First-principles data

compound & symmetry & case & theory & remark & A_iso(⁵⁵Mn) [MHz] & ⁵⁵Mn anisotropic hyperfine coupling b (A∥ = a + 2b) [MHz] \\
\hline
alpha-Al2O3 & R-3c, no. 167 & Mn at the Al position (Mn_{Al}), charge -1, spin 5/2, about C3 symmetry, nucleus: Mn with 6 O at 1.99 to 2.21 Å, part of the defect and with the most spin & DD-PBE0 on HSE06 geometries & transition-metal guests' couplings missed their lab check; the orbital term is left out, and may be large & -155 & -1.35 \\
wurtzite GaN & P6_3mc, no. 186 & Mg–Mn defect pair (Mg_{Ga}–Mn_{Ga}), charge 0, spin 3/2, about Cs symmetry, nucleus: Mn with 4 N at 1.81 to 1.94 Å, part of the defect and with the most spin & hybrid DFT (HSE06) & transition-metal guests' couplings missed their lab check; the orbital term is left out, and may be large & -89.3 & -39.1 \\
anatase TiO2 & I4_1/amd, no. 141 & Mn at the Ti position (Mn_{Ti}), charge +1, spin 2, about Cs symmetry, nucleus: Mn with 6 O at 1.84 to 1.94 Å, part of the defect and with the most spin & DD-PBE0 on HSE06 geometries & transition-metal guests' couplings missed their lab check; a lower, rearranged state exists; a state with opposed spins is lower; the ground state is unsure; the orbital term is left out, and may be large & -101 & 1.96 \\